First-principles data

[HSE06] tetragonal LaTeSe2O (space group P4/nmm, no. 129), (101) facet, slab thickness = 7.9 Å (remark: doubtful: it includes the strain energy of another functional's geometry): γ_surf = 0.58 J/m2
[r2SCAN+SOC] tetragonal In2K3Br5 (space group I4/mmm, no. 139), (110) facet, slab thickness = 9.8 Å (remark: doubtful: it includes the strain energy of another functional's geometry): γ_surf = 0.11 J/m2
[WC] trigonal Fe5Si (space group P-3m1, no. 164), (11-20) facet, slab thickness = 7.9 Å (remark: doubtful: it includes the strain energy of another functional's geometry): γ_surf = 2.84 J/m2
[r²SCAN] Cd2HgSSe2 (space group P3m1), (11-20) surface, 6.4 Å film: γ_surf = 0.35 J/m2
[PBEsol] Co4Pt3 (space group I4/mmm), (100) surface, 4.0 Å film: γ_surf = 2.47 J/m2
[PBEsol] orthorhombic Au2CoLa5 (space group Pbam, no. 55), (010) facet, slab thickness = 18.6 Å: γ_surf = 0.89 J/m2
[PBEsol] rhombohedral Zr3N2 (space group R-3c, no. 167), (0001) facet, slab thickness = 5.2 Å: γ_surf = 2.61 J/m2
[HSE12] orthorhombic RuZr3O (space group Cmcm, no. 63), (110) facet, slab thickness = 12.6 Å (remark: doubtful: it includes the strain energy of another functional's geometry): γ_surf = 2.07 J/m2
[r2SCAN+SOC] tetragonal Ir2NbTiY (space group I-4m2, no. 119), (100) facet, slab thickness = 4.3 Å: γ_surf = 1.93 J/m2
[MS-PBEl] monoclinic GaIn4P2As3 (space group C2, no. 5), (100) facet, slab thickness = 18.7 Å (remark: doubtful: it includes the strain energy of another functional's geometry): γ_surf = 0.76 J/m2
[LDA] orthorhombic MgBaO2 (space group Pnma, no. 62), (010) facet, slab thickness = 8.7 Å (remark: doubtful: it includes the strain energy of another functional's geometry): γ_surf = 1.50 J/m2
[PBEsol+SOC] Cu4MnTe4 (space group I-42m), (001) surface, 5.9 Å film: γ_surf = 0.58 J/m2
[rev-vdW-DF2] monoclinic Sn2CdPbTe4 (space group C2/m, no. 12), (010) facet, slab thickness = 4.4 Å (remark: doubtful: it includes the strain energy of another functional's geometry): γ_surf = 0.26 J/m2
[r²SCAN] orthorhombic silver(I) selenate (space group Fddd, no. 70), (001) facet, slab thickness = 15.7 Å: γ_surf = 0.37 J/m2
[r²SCAN] monoclinic HgCdMg2Se4 (space group Cm, no. 8), (010) facet, slab thickness = 10.7 Å: γ_surf = 0.41 J/m2
[PBEsol] hexagonal SnBa3N (space group P63/mmc, no. 194), (11-20) facet, slab thickness = 7.6 Å: γ_surf = 0.47 J/m2